Task: estimate the DFT-HSE06 result for Mg on Zr's site next to interstitial H in monoclinic ZrO2 (P21/c) (charge 0, spin 1/2, about C1 symmetry, nucleus: Zr with 7 O at 2.08 to 2.19 Å, 2.08 Å from the atom with the most spin) (remark: this charge is never the stable one; the isotropic part is numerically unsure by about 3 MHz; the isotropic part lacks core polarization).
Answer: a_iso(⁹¹Zr) 13.5 MHz